SiH<sub>3</sub>CH<sub>3</sub> on Si-terminated Mo<sub>3</sub>Si(110) with 17.7 F atoms per nm² preadsorbed, periodic surface cell of 1.35 square nanometres; RPBE//rev-vdW-DF2 (remark: the same calculation in rev-vdW-DF2 missed its lab check on clean surfaces; the surface itself rearranges; it binds differently on the clean surface); shift in adsorption energy vs. the clean surface (positive if weaker): 0.87 eV